formula  space group  case  method  remark  result
BiSCl  P3m1  on the lattice of BiSBr  HSE06+D3  -  min. optical phonon freq. at Γ (imag. as negative) 87.60 1/cm
monoclinic Zn3Sn2SiP6  C2  -  DFT-PBEsol  -  min. optical phonon freq. at Γ (imag. as negative) 78.08 1/cm
rhombohedral Sb2B3P4As  R3m  -  PET-MAD-S 1.6 (machine-learned potential)  -  min. optical phonon freq. at Γ (imag. as negative) -33.65 1/cm
triclinic magnesium mercury indium fluoride MgHgIn2F10  P-1  -  SevenNet-0 (machine-learned potential)  -  min. optical phonon freq. at Γ (imag. as negative) 42.61 1/cm
Ta5Pt2  I4/mmm  -  DFT-r2SCAN  -  min. optical phonon freq. at Γ (imag. as negative) 65.79 1/cm
tetragonal CdTi2Mo intermetallic  P4/mmm  -  DFT-PBEsol  -  min. optical phonon freq. at Γ (imag. as negative) 128.0 1/cm; ρph(300 K) in the ab plane 33.95 μΩ cm; c-axis electron-phonon resistivity at 300 K 32.96 μΩ cm; e-ph coupling constant 0.537; 300 K electron mean free path 3.802 nm
rhombohedral magnesium beryllium zinc telluride MgBeZn2Te4  R3m  -  DFT-HSE06  -  min. optical phonon freq. at Γ (imag. as negative) 34.29 1/cm
hexagonal ordered Mg0.75Zn0.25O  P-6m2  +3% axial strain in the [11-20] direction  DFT-PBEsol  -  min. optical phonon freq. at Γ (imag. as negative) 147.8 1/cm; direction-averaged lattice contribution to the thermal conductivity at 300 K 27.47 W/m·K; lattice thermal conductivity perpendicular to the c axis at 300 K 25.99 W/m·K; κL along the c axis at 300 K 30.43 W/m·K; Tr(κL)/3 at 300 K with zero isotopic mass variance 28.47 W/m·K
CsZnSb  P-6m2  -  DFT-PBEsol  -  min. optical phonon freq. at Γ (imag. as negative) 54.96 1/cm
tetragonal PtAuAgZn intermetallic  P4mm  -  PET-MAD-S 1.6 (machine-learned potential)  -  min. optical phonon freq. at Γ (imag. as negative) 57.24 1/cm
orthorhombic indium tantalate (InTaO4)  Cmmm  +1% axial strain in the [100] direction  DFT-r2SCAN  -  min. optical phonon freq. at Γ (imag. as negative) 50.11 1/cm; direction-averaged lattice contribution to the thermal conductivity at 300 K 16.12 W/m·K; Tr(κL)/3 at 300 K with zero isotopic mass variance 16.14 W/m·K
In2CuO4  I4/mmm  -  DFT-r2SCAN  -  min. optical phonon freq. at Γ (imag. as negative) -222.4 1/cm
Mg5Zn2O7  I4/mmm  at 5 GPa  DFT-PBEsol  -  min. optical phonon freq. at Γ (imag. as negative) 99.14 1/cm; direction-averaged lattice contribution to the thermal conductivity at 300 K 21.93 W/m·K; lattice thermal conductivity perpendicular to the c axis at 300 K 24.74 W/m·K; Tr(κL)/3 at 300 K with zero isotopic mass variance 22.76 W/m·K
monoclinic Hf2ZrIr6Pt3 intermetallic  C2/m  +0.75% (001) biaxial strain  PET-OMat-S (machine-learned potential)  -  min. optical phonon freq. at Γ (imag. as negative) 83.17 1/cm
orthorhombic ordered Zn0.5Cd0.5At2  P2221  -  DFT-r2SCAN  -  min. optical phonon freq. at Γ (imag. as negative) 19.19 1/cm
Sn2Cd2SSe3  R3m  on the lattice of Sn2Ge2SSe3  DFT-PBEsol  doubtful: it relaxed to a cell whose proportions differ from the given one's by over 8%  min. optical phonon freq. at Γ (imag. as negative) 49.17 1/cm
orthorhombic gallium oxide (Ga2O3)  Pnma  at the lattice parameters of Sc2O3  DFT-PBEsol  -  min. optical phonon freq. at Γ (imag. as negative) -190.5 1/cm
orthorhombic Zn4SSe2Te  Pmm2  shear strain of +1.2% between the [100] and [010] directions  DFT-HSE06  -  min. optical phonon freq. at Γ (imag. as negative) 53.49 1/cm
orthorhombic lead tin sulfide PbSnS2  Amm2  -  DFT (LDA)  -  min. optical phonon freq. at Γ (imag. as negative) -76.85 1/cm
orthorhombic Ag5Cu intermetallic  Pmmm  -  EAM (force field)  -  min. optical phonon freq. at Γ (imag. as negative) 47.59 1/cm
triclinic Zn4Si3GeN8  P1  at 1.5 GPa  DFT-PBEsol  -  min. optical phonon freq. at Γ (imag. as negative) 136.8 1/cm; average ε∞ 5.354; direction-averaged n(0) 2.314
monoclinic Hg3Zn3Se4Te2  Cm  at 2 GPa  DFT-r2SCAN  -  min. optical phonon freq. at Γ (imag. as negative) 12.74 1/cm
cubic Au2AgZn intermetallic  Fm-3m  at 16 GPa  WC  -  min. optical phonon freq. at Γ (imag. as negative) 124.3 1/cm
tetragonal LiIn3 intermetallic  I4/mmm  -  AM05  -  min. optical phonon freq. at Γ (imag. as negative) 72.36 1/cm